DFT results

When a (100)-cut slab of B1-AlN (Fm-3m) with 8 cationic layers and vacuum on both sides (uncovered surfaces) is calculated with r2SCAN+rVV10 (remark: not checked against measurements), the in-plane surface stress τ in the direction of the 2.85 Å cell vector (positive in tension) is 6.13 N/m, the surface stress ⊥ 2.85 Å cell edge (+ tensile, − compressive) is 6.13 N/m and the magnitude of the surface shear stress along the 2.85 Å cell edge is 0.00 N/m.